Simulation summary

orthorhombic ZnCdTa2O7 (No. 74)
functional: PBEsol
cell volume per atom: 12.3 Å³ per atom

cubic Mg3Sc (No. 221)
functional: PBE+U
bulk modulus B_0: 43 GPa